According to r2SCAN, Sn5Ga3 (space group Cmmm, No. 65) has an electrons per atom (filled shells, Ga 4s) of 1.5, a band centre from the Fermi level (filled shells, Ga 4s) of -5.09 eV, an electrons per atom (filled shells, Ga 4p) of 1.7, a band centre from the Fermi level (filled shells, Ga 4p) of -4.09 eV, an electrons per atom (filled shells, Sn 5s) of 1.6 and a band centre from the Fermi level (filled shells, Sn 5s) of -6.51 eV.
At the r2SCAN level, Sn2BaO3 (space group C2/c, No. 15) shows an electrons per atom (filled shells, Ba 5p) of 5.9, a band centre from the valence band top (filled shells, Ba 5p) of -12.35 eV, an electrons per atom (filled shells, Sn 5s) of 1.4, a band centre from the valence band top (filled shells, Sn 5s) of -5.21 eV, an electrons per atom (filled shells, Sn 5p) of 1.4 and a band centre from the valence band top (filled shells, Sn 5p) of -3.28 eV.
According to r2SCAN, Rb2CuCl2F4 (space group I4/mmm) has an electrons per atom (filled shells, Rb 4p) of 6.0, a band centre from the valence band top (filled shells, Rb 4p) of -8.77 eV, an electrons per atom (filled shells, Cu 3d) of 9.0, a band centre from the valence band top (filled shells, Cu 3d) of -2.45 eV, an electrons per atom (filled shells, Cl 3p) of 5.0 and a band centre from the valence band top (filled shells, Cl 3p) of -3.10 eV.
According to r2SCAN, Ga3InRh (space group P1, No. 1) has an electrons per atom (filled shells, Rh 4d) of 8.4, a band centre from the Fermi level (filled shells, Rh 4d) of -3.15 eV, an electrons per atom (filled shells, In 5s) of 1.1, a band centre from the Fermi level (filled shells, In 5s) of -5.44 eV, an electrons per atom (filled shells, In 5p) of 1.8 and a band centre from the Fermi level (filled shells, In 5p) of -3.46 eV.
At the r2SCAN level, Ir6CoCr5 (space group Immm, No. 71) shows an electrons per atom (filled shells, Cr 3d) of 5.0, a band centre from the Fermi level (filled shells, Cr 3d) of -2.11 eV, an electrons per atom (filled shells, Co 3d) of 7.6, a band centre from the Fermi level (filled shells, Co 3d) of -2.98 eV, an electrons per atom (filled shells, Ir 5d) of 7.9 and a band centre from the Fermi level (filled shells, Ir 5d) of -3.34 eV.
According to r2SCAN, Th7Ir3 (space group P63mc) has an electrons per atom (filled shells, Th 6d) of 2.8, a band centre from the Fermi level (filled shells, Th 6d) of -2.07 eV, an electrons per atom (filled shells, Th 5f) of 0.5, a band centre from the Fermi level (filled shells, Th 5f) of -1.76 eV, an electrons per atom (filled shells, Ir 5d) of 7.8 and a band centre from the Fermi level (filled shells, Ir 5d) of -3.25 eV.
According to r2SCAN, Al2CuTa3C (space group Fd-3m, No. 227) has an electrons per atom (filled shells, C 2p) of 3.3 and a band centre from the Fermi level (filled shells, C 2p) of -4.92 eV.
At the r2SCAN level, Ni3Ge2 (space group Pnma) shows an electrons per atom (filled shells, Ni 3d) of 8.9, a band centre from the Fermi level (filled shells, Ni 3d) of -2.28 eV, an electrons per atom (filled shells, Ge 4s) of 1.5, a band centre from the Fermi level (filled shells, Ge 4s) of -9.48 eV, an electrons per atom (filled shells, Ge 4p) of 3.0 and a band centre from the Fermi level (filled shells, Ge 4p) of -4.34 eV.